Simulation summary

formula; system; theory; remark; result
isolated slab with 8 metal-atom layers built from bulk P21/c HfO2 in the (011) orientation; double-sided H2O adsorption, 1 per side per 37 Å² cell; one-shot HSE06 on r2SCAN+rVV10 orbitals and geometries; "not checked against measurements; sensitive to the arrangement of H; the k-mesh can miss a band edge"; "ionization energy averaged over both surfaces 6.98 eV; electron affinity χ (two-surface average) 1.07 eV; theoretical bandgap (counting any surface states) 5.91 eV"
isolated slab with 6 metal-atom layers built from bulk P21/c ZrO2 in the (001) orientation; double-sided HF adsorption, 2 per side per 27 Å² cell; r2SCAN+rVV10; "the same calculation in HSE06 missed its lab check; sensitive to the arrangement of H; the k-mesh can miss a band edge"; ionization energy from the bulk VBM averaged over both surfaces 7.35 eV
Pca2_1 Hf0.5Zr0.5O2 (001) slab in vacuum (8 cation layers); polar c axis, alternating Hf and Zr planes, relaxed in-plane lattice parameters, as-cut areas used, clean surfaces labeled by the as-cut polarization; HSE06 on r2SCAN+rVV10 geometries; "not checked against measurements; the film left that phase as it relaxed, and what it became depends on the search; the k-mesh can miss a band edge"; "surface ionization energy at the positive end of the polarization 9.03 eV; ionization energy (IE) at the face with negative polarization charge 9.02 eV; depth of the conduction band minimum below the vacuum level of the positive polar face 3.12 eV; P− surface electron affinity 3.11 eV; theoretical bandgap (counting any surface states) 5.91 eV"